First-principles data

| Compound | Space group | Method | Average volume per atom [Å³ per atom] |
|---|---|---|---|
| EuCu6P2 | P4/mmm, tetragonal | DFT (r2SCAN) | 14.5 |